DFT results

p(2×2) asymmetric-dimer reconstruction of clean Ge(100), surface Ge atom (bonded to 3 Ge, and to Cl of the adsorbate; 0.6 Å below the adsorbate-free surface's top heavy atom) beside intact adsorbed TiCl4, coverage 0.78 per nm²
functional: r²SCAN on r²SCAN+rVV10 geometries
Bader charge of Ge (ground state): 0.26 e
Bader charge of Ge (with the core hole, counting its charge): 0.04 e